Formula & Space group & System & Method & Remark & Result \\
\hline
Mo1 N2 V1 & P6̄m2, No. 187 & - & PW91 & doubtful: it includes the strain energy of another functional's geometry & formation energy -0.77 eV/atom \\
Al1 Ca1 In1 & Imma, No. 74 & superlattice with 1/1 periodicity & PET-OMat-S (machine-learned potential) & - & G_VRH 27.15 GPa; Young's modulus (Voigt–Reuss–Hill average) 66.68 GPa; maximum zone-centre vibrational frequency of the computational cell 273.8 cm⁻¹; ν_H 0.228; longitudinal wave velocity of the polycrystalline aggregate 4.329 km/s; v_t (polycrystal) 2.569 km/s \\
C2 Ge4 Si4 Sn1 Zr1 & Pmm2, No. 25 & superlattice with 2/2 periodicity & SevenNet-0 (machine-learned potential) & - & formation energy 0.17 eV/atom \\
SnGe3Se4 & Cm & - & PET-OMat-S (machine-learned potential) & - & bulk modulus B_0 32 GPa \\